Calculated properties

SiH<sub>2</sub>Cl* → SiHCl* + H* on the Si-terminated NiSi<sub>2</sub>(111) surface; RPBE//rev-vdW-DF2; activation barrier relative to the adsorbed reactant 0.77 eV
amorphous multicomponent oxide with In, Ga and Zn cations in a mole ratio of 10:1:1, O atom (of a hydroxyl; neighbours In at 2.24 Å (which has 6 O), In at 2.40 Å (6 O), In at 2.44 Å (6 O); H at 0.967 Å; 0.97 Å from the defect) at an O vacancy holding two H (charge +2; as one H on metal and a hydroxyl; the missing O was bonded to 4 In; nearest metals In at 2.1 Å, In at 2.2 Å, In at 2.3 Å, In at 2.3 Å and In at 3.4 Å); r2SCAN ΔSCF (remark: a learned potential made the glass; without the cell's charged background, about 0.2 eV higher per unit of positive charge); O 1s core-level binding energy shift relative to the O average in the defect-free film 1.66 eV
an O vacancy with added F near the interface of amorphous Al2O3 on bixbyite In2O3(001), 5.2 Å into the amorphous Al2O3 from interface 1; HSE06 (remark: one site in one model; a nearby site is lower; a lower state of another sort isn't counted; a lower structure may be missing; includes a wider rearrangement of the stack; not checked against measurements); binding energy (positive if bound) relative to interstitial F 5.2 Å into the amorphous Al2O3 (Fermi level at the VBM of bixbyite In2O3) 2.60 eV; binding energy (positive if bound) relative to interstitial F 5.2 Å into the amorphous Al2O3 (Fermi level at mid-gap of bixbyite In2O3) 3.95 eV
methylated a-SiO<sub>2</sub> representing SiOCH, with surface densities of 2.8 nm⁻² for Si-CH<sub>3</sub> and 1.4 nm⁻² for OH, reaction O-H* + Ru(dmbd)(CO)3 → O-Ru(CO)3(dmbd·H)* (Ru(dmbd)(CO)3 = tricarbonyl(2,3-dimethylbutadiene)ruthenium) at a full inhibitor layer of (dimethylamino)trimethylsilane (bound by SiMe3(NMe2) + H* → SiC3H9* + C2H7N; 0.7 per nm²), 1.45 nm² surface unit cell, gas-phase pressure of 10 Pa; transition-state theory on HSE06-D3(BJ)//r2SCAN+rVV10 (remark: not checked against measurements; an unconfirmed saddle; one patch of a glass that a learned potential made; the slab may have a lower form; with estimated vibrations); log k (base 10, k in s⁻¹) for the surface reaction from the adsorbed state at 250 °C -6.3
amorphous In-Ga-Zn oxide (In:Ga:Zn = 1:1:2), O atom (bonded to 2 In and 1 Ga at 1.88 to 2.07 Å), defect-free, quenched sample 3; r2SCAN with semicore states (remark: such values missed their lab check; a learned potential made the glass); ¹⁷O quadrupole coupling constant (C_Q) 4.21 MHz
the reaction TaCl* → Ta* + Cl* on Al-terminated Al3Ta(110); r2SCAN+rVV10//rev-vdW-DF2 (remark: this method puts whole depositions too far uphill); surface reaction energy ΔE, each adsorbate in its own cell 1.04 eV
gas-phase dissociation TiCl4(OMe2) → TiCl3(OMe2) + Cl; r2SCAN-D4//ωB97X-D3(BJ) (remark: not checked against measurements); bond strength (BDE, 0 K) 3.50 eV
baddeleyite-type HfO<sub>2</sub>, La<sub>Hf</sub>, charge +2, spin 3/2, about C1 symmetry, nucleus: O with 2 Hf at 2.05 to 2.22 Å, 1 O at 2.31 Å and 1 La at 2.35 Å, 5.96 Å from the atom with the most spin, mean of 2 alike; DD-PBE0 on HSE06 geometries (remark: a lower, rearranged state exists); ¹⁷O hyperfine coupling (A<sub>xx</sub> + A<sub>yy</sub> + A<sub>zz</sub>)/3 -19.0 MHz; b(¹⁷O) in A∥ = a + 2b -26.8 MHz; C<sub>Q</sub>(¹⁷O) -8.55 MHz; spin density integrated over the atom's Voronoi cell 0.500 electrons
the reaction MoCl5(g) + 5/6 B2H6(g) → Mo(s) + 5/3 BCl3(g) + 5/2 H2(g); RPBE//rev-vdW-DF2 (remark: this method missed its lab check, putting depositions too far uphill); E<sub>elec</sub>(products) − E<sub>elec</sub>(reactants) -1.46 eV; Gibbs reaction energy at 200 °C, all gases at 1 bar each -2.99 eV; Gibbs reaction energy at 300 °C, all gases at 1 bar each -3.24 eV; Gibbs reaction energy at 400 °C, all gases at 1 bar each -3.50 eV
wurtzite ZnO, Se<sub>O</sub>, neutral charge state; r2SCAN; Se self-force constant along the softest principal axis 13.3 eV/Å²; Se self-force constant in the principal direction of intermediate stiffness 13.5 eV/Å²; on-site IFC of Se (stiffest axis) 13.5 eV/Å²
wurtzite AlN (P6<sub>3</sub>mc, hexagonal), (B<sub>Al</sub>–V<sub>Al</sub>) defect complex, charge -2, spin 1/2, about C1 symmetry, nucleus: Al with 4 N at 1.88 to 1.90 Å, 4.65 Å from the atom with the most spin; HSE06; aluminum-27 nuclear quadrupole coupling eQV_zz/h 2.15 MHz; electric field gradient asymmetry parameter 0.03; spin density integrated over the atom's Voronoi cell 0.003 electrons; p-projected spin magnetization within the atom's PAW sphere 0.001 electrons
gas-phase reaction GaH2I → GaH + HI; CCSD(T)//PBE0-D3(BJ) (remark: not checked against measurements); enthalpy change of the reaction at 298 K 185.9 kJ/mol
clean Ta(110) single-crystal surface, ordered monolayer of the thiol C2H6S (R-SH → RS* + ½ H2, R = ethyl), surface density 5.21 molecules per nm², 2 in each cell; optB88-vdW on rev-vdW-DF2 geometries (remark: not checked against measurements; noisy by about 0.05 eV); φ (uncoated substrate) 4.99 eV
wurtzite GaN (P63mc), Al on Ga's site next to a vacancy of Ga, charge -1, spin 1, about C1 symmetry, nucleus: Ga with 4 N at 1.92 to 1.95 Å, 1.93 Å from the atom with the most spin; DD-PBE0 on HSE06 geometries (remark: the isotropic part lacks core polarization); A<sub>iso</sub>(⁶⁹Ga) -45.6 MHz; axial hyperfine coupling constant b of ⁶⁹Ga (with A∥ = a + 2b) 1.47 MHz
H-passivated Si(001)-(2×1) with rebonded SB step edges, reaction GeH2(g) + H* → GeH3* (insertion in a surface bond) at a surface Si atom that is rebonded to a step, 4.73 nm² supercell; ωB97M-V//r2SCAN+rVV10 with a CCSD(T) cluster correction (remark: not checked against measurements); ΔE<sub>ads</sub> before reaction (negative if bound) -0.86 eV; overall reaction energy, from the separated reactants to the product -2.09 eV
Cu_1 on Ti(0001); PBEsol (remark: the program warned about an electronic state); d<sub>min</sub>(adatom–Ti) at the saddle point of the lowest-energy hopping path 2.50 angstrom; z<sub>TS</sub> − z<sub>top</sub>(clean) for the lowest-barrier hop 1.82 angstrom; adatom local spin magnetic moment, magnitude, by Hirshfeld analysis at the saddle of the minimum-barrier hop 0.02 Bohr magnetons